Calculated properties

When the etch step (*O)2SiF2 + HF(g) → (*O)SiF3 + *OH (HF breaking the Si-O back bond; once the site has reacted with 1 HF) on F-terminated α-cristobalite SiO2(101) (4.9 F nm⁻²) (lateral cell size: 1.63 nm²) is calculated with transition-state theory on r²SCAN+rVV10 (remark: this method missed its lab check on barriers), the log10 of the rate of crossing the barrier in s⁻¹ (from the gas at 1 Torr, per free site, 25 °C) is -10.9, the log10 of the rate of crossing the barrier in s⁻¹ (from the gas at 1 Torr, per free site, 250 °C) is -5.3, the log10 of the rate of crossing the barrier in s⁻¹ (from the gas at 1 Torr, per free site, 600 °C) is -2.2, the log10 of the rate constant of crossing the barrier in s⁻¹ (from the adsorbed state, 25 °C) is -5.6 and the log10 of the rate constant of crossing the barrier in s⁻¹ (from the adsorbed state, 250 °C) is 1.6. When the reaction H(g) + Cl* → HCl(g) (abstraction by a radical) at a surface Si atom on Cl-covered Si(111) (1.15 nm² cell) is calculated with transition-state theory on RPBE//r²SCAN+rVV10 (remark: r2SCAN+rVV10 missed its lab check on barriers), the log10 of the rate of crossing the barrier in s⁻¹ (from the gas at 1 Torr, per free site, 400 °C) is 4.2, the log10 of the rate of crossing the barrier in s⁻¹ (from the gas at 1 Torr, per free site, 600 °C) is 4.6, the log10 of the rate of crossing the barrier in s⁻¹ (from the gas at 1 Torr, per free site, 800 °C) is 4.9 and the log10 of the rate of crossing the barrier in s⁻¹ (from the gas at 1 Torr, per free site, 1000 °C) is 5.2.